compound; symmetry; system; expt.; method; remark; low-frequency dielectric constant
WSSe; Pm, monoclinic; -; -; PBE+D3(BJ); doubtful; 12.5
2H-SiC; P6_3mc, hexagonal; P = 10 GPa; SiC (phase not stated) at ambient pressure: static permittivity = 10 (labelled high frequency); DFT-PBEsol; -; 10.4